Computed values

Hf1 O8 Ta2 Zr1 (I-4, #82); PBE (remark: doubtful: it includes the strain energy of another functional's geometry); excess enthalpy over a mechanical mixture of I-42m HfZr3O8 and I-42m HfTa3O8 -6.172 meV atom⁻¹
HfZr2TaO8 (I-42m); MACE-MPA-0 (machine-learned potential) (remark: doubtful: the cell and its end members may not have kept one structure); excess enthalpy over a mechanical mixture of I-42m HfZr3O8 and I-42m HfTa3O8 -62.64 meV atom⁻¹